Calculated properties

Formula & Space group & Method & Result \\
\hline
CoRhSe$_{4}$ & P2$_{1}$/c, No. 14 & DFT (r2SCAN) & number of electrons in occupied 3d states per Co atom 7.8; DOS-weighted average of E − E$_{F}$ over occupied Co 3d states -2.12 eV; number of electrons in occupied 4d states per Rh atom 8.0; DOS-weighted average of E − E$_{F}$ over occupied Rh 4d states -3.56 eV; number of electrons in occupied 4p states per Se atom 4.3; DOS-weighted average of E − E$_{F}$ over occupied Se 4p states -4.82 eV \\
Nb$_{5}$Pt$_{4}$Zn & P4/mmm, No. 123 & DFT (r2SCAN) & L* 82; redness (a*) 1; CIE 1976 b* coordinate 5; C* (CIELAB color) 5 \\